DFT results

Q: What does optB88-vdW//rev-vdW-DF2 give for Mo(CH$_{2}$CHCHCH$_{2}$)$_{3}$(ads) on Mo(110) (remark: the same calculation in rev-vdW-DF2 missed its lab check on binding energies; some starts fell apart, so it may be short-lived)?
A: The harmonic free energy of adsorption at 10 Pa and 200 °C is -4.65 eV, the harmonic free energy of adsorption at 10 Pa and 300 °C is -4.35 eV and the harmonic free energy of adsorption at 10 Pa and 400 °C is -4.05 eV.